Computed values

MeOH adsorbed on hydroxylated bixbyite In2O3(111), with 3.4 bridging OH per nm², adsorbed without dissociation, 0.56/nm² by r2SCAN+rVV10 → shortest O(adsorbate)-In(surface) bond length 2.26 angstrom, shortest H-bond donated by the adsorbate (O–H···O, H···acceptor distance) 1.54 angstrom, largest change in oxygen-hydrogen bond length on adsorption 0.059 angstrom, largest change in carbon-oxygen bond length on adsorption 0.009 angstrom, largest change in carbon-hydrogen bond length on adsorption -0.002 angstrom